Within HSE06 + transition-state theory with r²SCAN prefactors, a-InGaZnO4 (cooled at 270 K/ps) with interstitial H (168-atom cell, configuration 3) (remark: a learned potential made the glass; the activation energy is too high, to judge by measurements) is found to have a lg(D0 / cm² s⁻¹), charge state +1, Arrhenius fit over 100–400 °C of -0.9. H_i in a-In-Ga-Zn-O (In:Ga:Zn = 2:1:3) (162-atom cell, configuration 3) was studied in HISS + transition-state theory with r²SCAN prefactors (remark: a learned potential made the glass; the activation energy is too high, to judge by measurements), where its lg(D0 / cm² s⁻¹), charge state +1, Arrhenius fit over 100–400 °C equals -0.8. H_i in a-In-Ga-Zn-O (In:Ga:Zn = 1:2:1) (171-atom cell, configuration 5) was studied in HISS + transition-state theory with r²SCAN prefactors (remark: a learned potential made the glass; the activation energy is too high, to judge by measurements; the highest saddle's energy is only estimated), where its lg(D0 / cm² s⁻¹), charge state +1, Arrhenius fit over 100–400 °C equals -1.4. V_O defect in amorphous In-Ga-Zn oxide, In/Ga/Zn = 3/2/1 (174-atom cell, configuration 1) was studied in HSE06 + transition-state theory with r²SCAN prefactors (remark: a learned potential made the glass; not checked against measurements), where its lg(D0 / cm² s⁻¹), charge state +2, Arrhenius fit over 100–400 °C equals 0.0.